First-principles data

1. 4H-SiC (P63mc), S on C's site next to Si on C's site, 4H polytype, charge 0, C1 symmetry: PBEsol at r2SCAN's lattice mean distance from Si to 4 Si neighbours (for the defect's Si) 2.153 Å